Simulation summary

MgCoF4 [Cmmm] | PET-OMat-S (machine-learned potential) | modulus of rigidity (Hill average): 36.57 GPa | E_Hill: 97.34 GPa
matlockite-type BaClF | PBE | static relative permittivity: 10.0